First-principles data

Calculations on YLiS2 (I41/amd) with MACE-MPA-0 (machine-learned potential) yield a cell volume per atom of 21 A^3/atom.
Calculations on ErIr2Si2 (I4/mmm) with DFT (PBEsol) yield a cell volume per atom of 16 A^3/atom.
With PET-OMat-S (machine-learned potential), we obtain for La4MgCaSe5S (Pm) a cell volume per atom of 26 A^3/atom.
With r²SCAN+D3(BJ), we obtain for AlIn2NP2 (Imm2) a cell volume per atom of 20 A^3/atom.
With HSE06 hybrid DFT, we obtain for Pb3SSeTe (P21/m) a cell volume per atom of 35 A^3/atom.
Calculations on PtSn2Se6 (C2/m) with HSE06+D3 yield a cell volume per atom of 25 A^3/atom.
Calculations on ZnRuFeBa3O9 (P3m1) with DFT (PBEsol) (remark: not the ground state) yield a cell volume per atom of 13 A^3/atom.
With r2SCAN meta-GGA, we obtain for PbSr3Sb2O (I4mm) a cell volume per atom of 30 A^3/atom.